Crystal	Symmetry	Case	Theory	Remark	Result
Ru(0001) with 1 ML of H in fcc sites	-	surface Ru atom (bonded to 2 H and 9 Ru; level with the adsorbate-free surface's top heavy atom; one of 3 alike) beside reacted CF3 (turned into CHF3 (with H from the slab, with no bond to the surface)), 0.99 nm⁻² coverage	r2SCAN+rVV10	other products may be lower	length of the Ru–H bond 1.89 Å; shortest Ru–Ru bond length 2.59 Å; maximum Ru–Ru bond length 2.72 Å
HfO₂ film on the Si(001) substrate	-	Si atom (bonded to 1 H at 1.48 Å and 3 Si at 2.34 to 2.40 Å; 0.6 Å into the Si from the interface) in a stack	r2SCAN ΔSCF on HSE06 geometries	atoms' shifts narrowly missed their lab check; one small model of the interface; the frozen core made Si's shifts 12% too large in test molecules	ΔE_B(Si 2p) referenced to the average line position inside the silicon 0.01 eV
amorphous oxide of In and Zn in the atomic ratio 1:5	-	Zn atom (bonded to 4 O; 3.39 Å from the defect) at interstitial H (charge +1; as a hydroxyl; nearest metals Zn at 2.5 Å, Zn at 2.5 Å, Zn at 2.6 Å, Zn at 2.7 Å and Zn at 2.8 Å)	HSE06 on r2SCAN geometries	such values missed their lab check; a learned potential made the glass; includes a lasting rearrangement of the glass	C_Q(⁶⁷Zn) -16.7 MHz
amorphous phase of In-Ga-Zn-O with 1:1:4 cation stoichiometry	-	In atom (neighbours O at 2.08, 2.14, 2.14, 2.15 and 2.21 Å; nearest metal Zn at 3.12 Å; 4.02 Å from the defect) at an O vacancy (charge +1; the missing O was bonded to 1 Ga and 3 Zn; nearest metals Ga at 1.7 Å, Zn at 1.7 Å, Zn at 2.2 Å, Zn at 2.6 Å and Zn at 2.9 Å)	LAK on r2SCAN geometries	a learned potential made the glass; this form is never the stable one in HSE06	local s spin magnetization inside the PAW sphere -0.001 electrons; p-projected spin density integrated over the atomic PAW sphere -0.001 electrons; d spin density integrated over the atom's PAW sphere 0.001 electrons
bare (111) face of copper	-	reaction Ta(NMe2)5 → C10H29N5Ta* + H* (by C-H scission; Ta(NMe2)5 = pentakis(dimethylamido)tantalum) at a full inhibitor layer of acetylacetone (enol) (bound by Hacac → C5H7O2* + ½ H2; 2.7 per nm²), less one molecule per cell,, 1.48 nm² supercell	optB88-vdW//r2SCAN+rVV10	not checked against measurements; a product has no bond to the surface, and might desorb; the inhibitors move aside, over an unknown barrier	E(adsorbed products) − E(separated reactants) -0.84 eV
amorphous Ta2O5 with 4.7 OH per nm²	-	MoO2Cl2 adsorbed on a full inhibitor layer of trimethoxy(propyl)silane (bound by Si(nPr)(OMe)3 + H* → SiC5H13O2* + CH4O; 1.6 per nm²), less one molecule per cell,, 1.27 nm² cell	rev-vdW-DF2//r2SCAN+rVV10	not checked against measurements; one patch of a glass that a learned potential made; the slab has a lower form	adsorption energy for molecular (undissociated) adsorption, negative if favorable -0.98 eV
α-quartz O₂Si	P3₂21, #154	Ga_Si–N_O center, charge -1, C1 symmetry, atom: the defect's N, with 1 Si and 1 Ga as neighbours	DFT (r2SCAN)	-	single-atom spring constant k_max along the stiffest direction with all other atoms clamped 39.9 eV/Å²; on-site force constant along the intermediate principal axis (all other atoms fixed) 11.0 eV/Å²; smallest eigenvalue of the on-site force-constant matrix with all other atoms held fixed 3.91 eV/Å²
a-InGaZnO₄ surface, OH coverage 6.9 nm⁻²	-	reaction O-H* + Si(OEt)4 → O-Si(OEt)3* + EtOH (first ligand exchange), 1.16 nm² surface cell	transition-state theory on ωB97M-V//r2SCAN+rVV10	r2SCAN+rVV10 missed its lab check on barriers; a more strongly bound state lies off this path; one patch of a glass that a learned potential made	log₁₀ of the first-order rate constant for reaction from the adsorbed state, in s⁻¹, at 100 °C 3.1; log₁₀ of the first-order rate constant for reaction from the adsorbed state, in s⁻¹, at 200 °C 4.9; log₁₀ of the first-order rate constant for reaction from the adsorbed state, in s⁻¹, at 300 °C 6.2; log₁₀ of the first-order rate constant for reaction from the adsorbed state, in s⁻¹, at 400 °C 7.0